Within r2SCAN+U+rVV10, V3TeCl7 [P3m1] is found to have a vacuum level shift ΔE$_{vac}$ across the layer of 0.06 eV, an out-of-plane distance between a layer's outermost nuclei of 3.23 Å, a bulk interlayer spacing of 6.11 Å and a minimum interatomic separation between neighbouring layers of 3.60 Å.
Sn$_2$TeSe [R3m, #160] was studied in r2SCAN+rVV10, where its vacuum level shift ΔE$_{vac}$ across the layer equals 1.19 eV, its out-of-plane distance between a layer's outermost nuclei equals 6.40 Å, its monolayer strain on release from the crystal equals -4.4 %, its bulk interlayer spacing equals 8.17 Å and its minimum interatomic separation between neighbouring layers equals 3.65 Å.
ZnSn$_3$Sb$_4$ [R3m, #160] was studied in r2SCAN+rVV10, where its vacuum level shift ΔE$_{vac}$ across the layer equals 0.75 eV, its out-of-plane distance between a layer's outermost nuclei equals 12.88 Å, its monolayer strain on release from the crystal equals 0.0 %, its bulk interlayer spacing equals 16.88 Å and its minimum interatomic separation between neighbouring layers equals 4.01 Å.
Within r2SCAN+rVV10, ZrTeS [R3m, #160] is found to have a vacuum level shift ΔE$_{vac}$ across the layer of 0.05 eV, an out-of-plane distance between a layer's outermost nuclei of 3.18 Å, a monolayer strain on release from the crystal of 0.0 %, a bulk interlayer spacing of 6.47 Å and a minimum interatomic separation between neighbouring layers of 3.97 Å.